Simulation summary

[DFT (r2SCAN)] orthorhombic CrFe5Rh6 (space group Immm): μ_0M_s = 1.33 T, spin polarization of the density of states at the Fermi level = -63 %
[DFT (r2SCAN)] Sc5Pt2Au2 (space group Cmce): μ_0M_s = 0.050 T, spin polarization of the density of states at the Fermi level = -2 %
[r2SCAN+rVV10] orthorhombic RbMnPaS3 (space group Cmcm): μ_0M_s = 0.23 T, spin polarization of the density of states at the Fermi level = -100 %
[DFT (r2SCAN)] Ra2Cu3O4Cl2 (space group I4/mmm): μ_0M_s = 0.046 T, spin polarization of the density of states at the Fermi level = 50 %